First-principles data

r²SCAN run on ordered Zr0.75Ti0.25N [R-3m] finished: compression modulus = 266 GPa
r²SCAN+rVV10 run on ilmenite-type MgSnO3 [R-3] finished: compression modulus = 164 GPa
r²SCAN run on Ti5C4N [R-3m] finished: compression modulus = 269 GPa
r²SCAN run on WSc8N10 [C2/m] finished: compression modulus = 205 GPa
DFT-LDA run on Ti2AuC [P4/nmm] finished: compression modulus = 205 GPa
r²SCAN+rVV10 run on BSI [Pca21] finished: compression modulus = 34 GPa
r²SCAN run on Hf5As4 [I4/m] finished: compression modulus = 99 GPa
r²SCAN+U run on TiGeO3 [R-3] finished: compression modulus = 37 GPa
r²SCAN run on ZnGeBr6 [C2/c] finished: compression modulus = 4 GPa
r²SCAN run on HfVS3 [C2/m] finished: compression modulus = 60 GPa
r²SCAN+rVV10 run on Bi3Cu2I2 [R-3m] finished: compression modulus = 31 GPa
r²SCAN run on Ru4YCsGe2As2 [P4/mmm] finished: compression modulus = 67 GPa
r²SCAN run on SnGaNi [Cmce] finished: compression modulus = 110 GPa
r²SCAN+rVV10 run on Ti5Sr4K2O14Cl2 [Fmm2] finished: compression modulus = 83 GPa
r²SCAN run on TaMgBiO6 [P42nm] finished: compression modulus = 162 GPa
r²SCAN+rVV10 run on Zr2S [P4/nmm] finished: compression modulus = 116 GPa
r²SCAN+rVV10 run on GaB4As5 [C2] finished: compression modulus = 124 GPa
GGA-PBEsol run on Th3Sc8Cs3S16 [R-3m] finished: compression modulus = 61 GPa
r²SCAN run on Hf3InS6 [P-31m] finished: compression modulus = 31 GPa
r²SCAN+rVV10 run on Ga4InRh4Li [P4/m] finished: compression modulus = 158 GPa
r²SCAN run on NbLuSr2O6 double perovskite finished: compression modulus = 154 GPa
r²SCAN run on CoNi7 [P21/m] finished: compression modulus = 217 GPa
r²SCAN run on NiCoSi4 [P4/mmm] finished: compression modulus = 189 GPa
r²SCAN run on Al3MgLa6AsSe13 [P3] finished: compression modulus = 48 GPa
r²SCAN+rVV10 run on Mg4P2IBr [I-42m] finished: compression modulus = 38 GPa
GGA-PBEsol run on Sc2Ba2O5 [P4/mmm] finished: compression modulus = 117 GPa
r²SCAN run on IrNi40CuTe32 [Pm] finished: compression modulus = 56 GPa
r²SCAN+D4 run on MoTaTe4 [Pmma] finished: compression modulus = 37 GPa
r²SCAN run on CuLiP2N4 [P2221] finished: compression modulus = 183 GPa
r²SCAN run on Zr2Ge3 [Pmmn] finished: compression modulus = 122 GPa
r²SCAN+rVV10 run on Bi2Ge3Se6 [R3m] finished: compression modulus = 32 GPa
r²SCAN+rVV10 run on Bi2BaO4 [C2/m] finished: compression modulus = 29 GPa